We ran r2SCAN+rVV10 on ordered Sr$_{0.5}$Ca$_{1.5}$Pd in C2/m and found that its area-normalized exfoliation energy is 54.7 meV Å⁻², its E$_{exf}$ is 241 meV atom⁻¹, its monolayer DOS at E$_{F}$ is 0.61 per eV per atom, its work function of the layer is 2.91 eV and its geometric thickness of one layer (without vdW radii) is 4.65 Å.
When TcReS4 in P-1 is calculated with r2SCAN+rVV10, the area-normalized exfoliation energy is 21.4 meV Å⁻², the E$_{exf}$ is 64 meV atom⁻¹ and the single-layer ionisation potential is 6.16 eV.
When FeTaTe$_{4}$ in Pmn2$_{1}$ is calculated with r2SCAN+rVV10, the area-normalized exfoliation energy is 23.8 meV Å⁻², the E$_{exf}$ is 91 meV atom⁻¹, the monolayer DOS at E$_{F}$ is 0.21 per eV per atom, the band overlap energy of an isolated layer is 0.32 eV and the work function of the layer is 4.69 eV.
We ran r2SCAN+rVV10 on C$_{2}$CaF$_{6}$O$_{6}$S$_{2}$ in R-3 and found that its area-normalized exfoliation energy is 8.3 meV Å⁻², its E$_{exf}$ is 12 meV atom⁻¹, its single-layer ionisation potential is 8.27 eV and its single-layer electron affinity is 0.90 eV.
When CaClSeTl in R3m is calculated with r2SCAN+rVV10, the area-normalized exfoliation energy is 18.2 meV Å⁻², the E$_{exf}$ is 68 meV atom⁻¹, the vacuum potential jump across the isolated layer is 1.49 eV and the geometric thickness of one layer (without vdW radii) is 4.90 Å.
We ran r2SCAN+rVV10 on Pd2TeSe3 in C2/m and found that its area-normalized exfoliation energy is 32.9 meV Å⁻², its E$_{exf}$ is 139 meV atom⁻¹ and its single-layer ionisation potential is 5.24 eV.
When Cl$_{7}$In$_{3}$Te in Cm is calculated with r2SCAN+rVV10, the area-normalized exfoliation energy is 10.1 meV Å⁻², the E$_{exf}$ is 46 meV atom⁻¹, the exfoliation energy for a more favorable stacking order is 10.3 meV Å⁻² and the vacuum potential jump across the isolated layer is 0.34 eV.
We ran r2SCAN+U+rVV10 on Cl$_{6}$MgMn in C2 and found that its area-normalized exfoliation energy is 12.1 meV Å⁻², its E$_{exf}$ is 48 meV atom⁻¹, its single-layer ionisation potential is 8.20 eV and its single-layer electron affinity is 6.64 eV.
When AlTe in P-3m1 is calculated with r2SCAN+rVV10, the area-normalized exfoliation energy is 13.5 meV Å⁻², the E$_{exf}$ is 49 meV atom⁻¹ and the exfoliation energy for a more favorable stacking order is 14.1 meV Å⁻².
When Ni$_{2}$Se$_{4}$W in I-42m is calculated with r2SCAN+rVV10, the area-normalized exfoliation energy is 21.0 meV Å⁻², the E$_{exf}$ is 90 meV atom⁻¹, the monolayer DOS at E$_{F}$ is 0.54 per eV per atom and the work function of the layer is 4.94 eV.
We ran r2SCAN+U+rVV10 on Ge$_{3}$I$_{8}$Mn in R-3m and found that its area-normalized exfoliation energy is 13.1 meV Å⁻², its E$_{exf}$ is 67 meV atom⁻¹ and its exfoliation energy for a more favorable stacking order is 13.3 meV Å⁻².
When PScSe$_{4}$ in P-1 is calculated with r2SCAN+rVV10, the area-normalized exfoliation energy is 16.2 meV Å⁻², the E$_{exf}$ is 59 meV atom⁻¹, the single-layer ionisation potential is 6.19 eV and the single-layer electron affinity is 4.66 eV.